Relaxed structures from a DFT study of these cases:
- Rh in place of one Al atom in the top plane of the Al-terminated γ-TiAl(110) surface; indices of the four-atom cell
- Rh in place of one Al atom 2.7 Å below the Al-terminated γ-TiAl(110) surface; indices of the four-atom cell
- Rh in place of one Al atom 5.5 Å below the Al-terminated γ-TiAl(110) surface; indices of the four-atom cell

They can include metastable forms, forms that only their symmetry keeps from distorting, and reference structures, such as a clean host or a free molecule. Many lattices were held, and may come from another functional. Learned potentials proposed many of the starting structures, and made any amorphous part.

A slab (29 Al, 1 Rh and 24 Ti atoms), relaxed in rev-vdW-DF2 with the first 18 atoms held:
54
Lattice="8.5959 0 0 -2.7507 7.9604 0 0 0 24.7" pbc="T T F"
Al 4.298 0 5.5
Al -0.459 1.327 5.5
Al 3.381 2.654 5.5
Al -1.375 3.98 5.5
Al 2.464 5.307 5.5
Al -2.292 6.634 5.5
Ti 1.92 0.663 6.904
Ti 5.759 1.99 6.904
Ti 1.003 3.317 6.904
Ti 4.842 4.644 6.904
Ti 0.086 5.97 6.904
Ti 3.925 7.297 6.904
Al 4.298 0 8.307
Al -0.459 1.327 8.307
Al 3.381 2.654 8.307
Al -1.375 3.98 8.307
Al 2.464 5.307 8.307
Al -2.292 6.634 8.307
Ti 1.918 0.664 9.73
Ti 5.761 1.99 9.73
Ti 1.003 3.316 9.73
Ti 4.846 4.645 9.732
Ti 0.082 5.969 9.732
Ti 3.926 7.298 9.73
Al 4.298 -0.001 11.119
Al -0.459 1.327 11.115
Al 3.38 2.654 11.12
Al -1.373 3.983 11.118
Al 2.464 5.307 11.119
Al 6.301 6.631 11.118
Ti 1.898 0.655 12.497
Ti 5.78 1.999 12.497
Ti 0.997 3.315 12.512
Ti 4.842 4.642 12.514
Ti 0.085 5.972 12.514
Ti 3.931 7.299 12.513
Al 4.294 0.01 13.892
Al -0.459 1.327 13.941
Al 3.383 2.644 13.892
Al 7.209 3.978 13.941
Al 2.464 5.307 13.908
Al -2.281 6.636 13.941
Ti 1.965 0.684 15.34
Ti 5.713 1.97 15.34
Ti 0.997 3.34 15.359
Ti 4.821 4.67 15.357
Ti 0.107 5.943 15.357
Ti 3.93 7.273 15.36
Rh 2.464 5.307 16.398
Al 8.137 1.326 16.653
Al 3.351 2.734 16.665
Al 7.214 3.974 16.666
Al -2.287 6.639 16.666
Al 1.577 7.88 16.666

A slab (29 Al, 1 Rh and 24 Ti atoms), relaxed in rev-vdW-DF2 with the first 18 atoms held:
54
Lattice="8.5959 0 0 -2.7507 7.9604 0 0 0 24.7" pbc="T T F"
Al 4.298 0 5.5
Al -0.459 1.327 5.5
Al 3.381 2.654 5.5
Al -1.375 3.98 5.5
Al 2.464 5.307 5.5
Al -2.292 6.634 5.5
Ti 1.92 0.663 6.904
Ti 5.759 1.99 6.904
Ti 1.003 3.317 6.904
Ti 4.842 4.644 6.904
Ti 0.086 5.97 6.904
Ti 3.925 7.297 6.904
Al 4.298 0 8.307
Al -0.459 1.327 8.307
Al 3.381 2.654 8.307
Al -1.375 3.98 8.307
Al 2.464 5.307 8.307
Al -2.292 6.634 8.307
Ti 1.927 0.667 9.737
Ti 5.746 1.987 9.731
Ti 1.016 3.32 9.731
Ti 4.835 4.64 9.737
Ti 0.083 5.968 9.725
Ti 3.929 7.299 9.725
Al 8.132 1.326 11.118
Al -1.37 3.98 11.118
Al 2.462 5.311 11.102
Al -2.292 6.633 11.123
Al 1.55 7.956 11.102
Al 3.381 2.653 11.165
Ti 1.925 0.675 12.508
Ti 5.758 1.995 12.501
Ti 1.005 3.311 12.501
Ti 4.837 4.63 12.508
Ti 0.117 5.984 12.502
Ti 3.895 7.282 12.502
Al 4.274 0.074 13.915
Al 8.135 1.323 13.915
Rh 3.381 2.653 13.86
Al -1.373 3.983 13.915
Al 2.489 5.231 13.915
Al -2.292 6.633 13.917
Ti 1.912 0.671 15.328
Ti 5.756 2.004 15.325
Ti 1.006 3.301 15.325
Ti 4.852 4.635 15.329
Ti 0.113 5.981 15.336
Ti 3.899 7.285 15.336
Al 8.125 1.323 16.645
Al 3.381 2.653 16.588
Al -1.363 3.983 16.646
Al -2.293 6.634 16.639
Al 4.294 0.016 16.667
Al 2.47 5.289 16.667

A slab (29 Al, 1 Rh and 24 Ti atoms), relaxed in rev-vdW-DF2 with the first 18 atoms held:
54
Lattice="8.5959 0 0 -2.7507 7.9604 0 0 0 24.7" pbc="T T F"
Al 4.298 0 5.5
Al -0.459 1.327 5.5
Al 3.381 2.654 5.5
Al -1.375 3.98 5.5
Al 2.464 5.307 5.5
Al -2.292 6.634 5.5
Ti 1.92 0.663 6.904
Ti 5.759 1.99 6.904
Ti 1.003 3.317 6.904
Ti 4.842 4.644 6.904
Ti 0.086 5.97 6.904
Ti 3.925 7.297 6.904
Al 4.298 0 8.307
Al -0.459 1.327 8.307
Al 3.381 2.654 8.307
Al -1.375 3.98 8.307
Al 2.464 5.307 8.307
Al -2.292 6.634 8.307
Ti 1.924 0.677 9.727
Ti 5.752 1.997 9.725
Ti 1.01 3.312 9.727
Ti 4.836 4.631 9.728
Ti 0.116 5.983 9.728
Ti 3.895 7.287 9.728
Al 4.275 0.07 11.108
Al 8.133 1.326 11.1
Rh 3.38 2.657 11.095
Al -1.374 3.988 11.1
Al 2.484 5.244 11.108
Al -2.294 6.637 11.1
Ti 1.919 0.677 12.471
Ti 5.758 2.001 12.475
Ti 0.999 3.318 12.476
Ti 4.839 4.642 12.473
Ti 0.111 5.988 12.486
Ti 3.896 7.291 12.486
Al 3.378 2.661 13.827
Al 4.298 0.001 13.916
Al 8.131 1.333 13.897
Al -1.375 3.989 13.898
Al 2.459 5.32 13.916
Al -2.295 6.641 13.895
Ti 1.924 0.675 15.312
Ti 5.743 1.994 15.316
Ti 1.014 3.33 15.317
Ti 4.832 4.648 15.312
Ti 0.074 5.974 15.335
Ti 3.932 7.31 15.334
Al 4.294 0.007 16.642
Al -0.46 1.341 16.632
Al 3.379 2.662 16.617
Al 7.215 3.983 16.632
Al 2.463 5.318 16.642
Al -2.295 6.642 16.637
